## rhombohedral Np2Rh3As [R-3m, No. 166]
r²SCAN results
crystal density: 13.22 g/cm3
energy relative to the most stable decomposition products: 27 meV/atom
cohesive energy per atom: 5.47 eV/atom
DOS(EF): 0.62 per eV per atom

## cubic Rb2SnCl6(100) covered by cubic PbTe(100)
r2SCAN+rVV10 results
work of separation W_sep: 0.171 J m⁻²
shortest interatomic distance across the interface: 3.36 Å
interface dipole Δ: 0.264 eV

## orthorhombic CsPbBr3(010) covered by cubic NaBr(100)
r2SCAN+rVV10 results
work of separation W_sep: 0.369 J m⁻²
shortest interatomic distance across the interface: 3.00 Å
interface dipole Δ: -0.489 eV

## MgSTe (Te fraction 0.625)/HgCdSe (Hg fraction 0.375) heterostructure on GaSb(001)
HSE06 + spin-orbit coupling results
CBM of Hg0.375Cd0.625Se relative to MgS0.375Te0.625: -1.98 eV
VBM of MgS0.375Te0.625 relative to Hg0.375Cd0.625Se: -0.0888 eV
calculated band gap Eg of MgS0.375Te0.625: 2.77 eV
calculated band gap Eg of Hg0.375Cd0.625Se: 0.705 eV

## hexagonal WC(10-10)/hexagonal CuI(11-20)
r2SCAN+rVV10 with HSE06 band edges results
remark: this method failed a lab check: a barrier's change between two metals on one substrate
n-type SBH: 2.12 eV
p-type SBH: 0.478 eV

## orthorhombic MgSiN2(100) covered by orthorhombic BiTaO4(110)
r2SCAN+rVV10 results
work of separation W_sep: 2.32 J m⁻²
shortest interatomic distance across the interface: 1.66 Å
interface dipole Δ: -0.341 eV

## Mg/GaSb(001) interface
r2SCAN with HSE06 band edges results
remark: this method failed a lab check: a barrier's change between two contacts on one III–V crystal; this method failed a lab check: a barrier's change between two nitrides or other such compounds on Si or Ge
n-type SBH: 0.275 eV
p-type SBH: 0.263 eV
lab value: Mg on GaSb: Schottky barrier for electrons = 0.3 eV (300 K, n-type, highest reported value)

## tetragonal MgF2(100) covered by cubic RbH(100)
r2SCAN+rVV10 results
work of separation W_sep: 0.347 J m⁻²
shortest interatomic distance across the interface: 1.90 Å
interface dipole Δ: -1.68 eV

## orthorhombic CaNb2O4(010) on a cubic ZnGa2O4(111) substrate
r2SCAN+rVV10 with HSE06 band edges results
VBM of CaNb2O4 relative to ZnGa2O4: 3.12 eV
CBM of CaNb2O4 relative to ZnGa2O4: 0.789 eV

## hexagonal ZrPtGa [P-62c, No. 190]
r²SCAN results
bulk modulus K: 170 GPa

## a-SiO2/a-HfO2 interface with La–Cs oxide interlayer (cation ratio 75:25)
r²SCAN results
remark: a learned potential made the glass
Vth change: -0.887 V
increase in total thickness (Δd): 3.19 Å
energy per cation relative to the crystalline oxide: -0.824 eV

## hexagonal SrAgP(10-12) covered by hexagonal Ru(10-10), fit 2
r2SCAN+rVV10 results
remark: this method failed a lab check: work of separation
work of separation W_sep: 2.85 J m⁻²